DFT results

| compound | space group | system | theory | remark | surface energy γ [J m-2] |
|---|---|---|---|---|---|
| La₇YAl₈O₂₄ (lanthanum yttrium aluminum oxide) | Pm3̄m | (100) face | r²SCAN | may be polar | 2.35 |
| HfZr₃O (hafnium zirconium oxide) | R3 | (0001) face | r²SCAN+rVV10 | - | 2.05 |
| AuCu3-type ScIn3 | Pm-3m | (221) surface | r²SCAN | - | 0.76 |
| MnBe2Si | R3m | (20-25) surface | GGA-PBEsol | - | 1.80 |
| Pt-Ag compound PtAg₂ | P3̄m1 | (011̄1) face | r²SCAN | - | 1.14 |
| Ag₂GaTe₃ (silver gallium telluride) | Cc | (021) face | r²SCAN | - | 0.28 |
| Li-Mg-Pd-Ga compound LiMgPdGa | F4̄3m | (110) face | r²SCAN+rVV10 | - | 0.91 |
| Hf₃Ge₂ (hafnium germanide) | P4/mbm | (111) face | GGA-PBEsol | - | 2.08 |
| YRu3Si2 | P6/mmm | (10-10) surface | r²SCAN | - | 2.14 |
| G-phase Ti₆Co₇Al₁₆ | - | (111) face | r²SCAN | - | 1.99 |
| Ba₃Ge₅ (barium germanide) | Cmcm | (100) face | r²SCAN | - | 0.63 |
| Ba₂Ir₃O₉ (barium iridium oxide) | I23 | (110) face | r²SCAN | - | 1.08 |
| AgCd₂AlO₄ (silver cadmium aluminum oxide) | I4̄2m | (213) face | r²SCAN | - | 1.09 |
| La2Cu2In | P4/mbm | (211) surface | r²SCAN | - | 0.97 |
| Bi₅CuS₈ (bismuth copper sulfide) | C2 | (101) face | r²SCAN+rVV10 | - | 0.48 |
| ordered Sc₄.₅Al₁.₅N | P3̄m1 | (101̄0) face | r²SCAN | - | 1.53 |
| CaMn3(P2O7)2 | P21/c | (11-1) surface | r²SCAN+U | - | 0.81 |
| Fe-Ni compound Fe₅Ni₃ | P4/mmm | (103) face | r²SCAN | - | 2.47 |
| Ag₂SiS₃ | Cmc2₁ | (100) face | r²SCAN+rVV10 | - | 0.29 |
| BaRh₃Sb₂ (barium rhodium antimonide) | C2/m | (113̄) face | r²SCAN | - | 0.92 |
| SrCa2Ti2O7 | Cmc21 | (010) surface | r²SCAN | perhaps lowered by a distortion | 1.05 |
| CaHoGaO4 | Pnma | (121) surface | r²SCAN | - | 1.16 |
| clinoenstatite (MgSiO3) | P21/c | (120) surface | r²SCAN | - | 1.37 |
| inverse spinel NiAl₂O₄ | Imma | (001) face | r²SCAN | may be polar | 1.93 |
| Zr₄CuGe (zirconium copper germanide) | P4/mcc | (102) face | r²SCAN | - | 1.90 |
| Y₃InN₂ (yttrium indium nitride) | P6₃/mmc | (101̄2) face | r²SCAN | - | 1.24 |
| Sc5MgAu6 | Immm | (100) surface | r²SCAN+rVV10 | - | 1.38 |
| Ag-Al compound Ag₅Al₄ | P1̄ | (001) face | r²SCAN | - | 0.91 |
| NiPd₃Si₄ (nickel palladium silicide) | P2₁/m | (012) face, no spin | r²SCAN | - | 1.29 |
| Nb3Mo2Ru | P4/mmm | (103) surface | r²SCAN | - | 2.70 |
| skutterudite IrAs₃ | - | (110) face | r²SCAN | - | 1.42 |
| OsCd₃In₈Sn₄As₁₆ | I4̄m2 | (105) face | r²SCAN+rVV10 | - | 0.75 |